| formula | system | functional | remark | log10 of the complex formation constant at 25 °C |
|---|---|---|---|---|
| solution-phase equilibrium C2H7NO + [Co(C2H7NO)(H2O)4]²⁺ ⇌ [Co(C2H7NO)2(H2O)2]²⁺ + 2 H2O (solvent: water) | ligand, in any protonation state: ethanolamine | r2SCAN-D4/SMD//B3LYP-D4 with no outer waters | the same calculation in ωB97M-V/SMD missed its lab check; the method's mean absolute error on like measurements is 8.8 log units | 5.9 |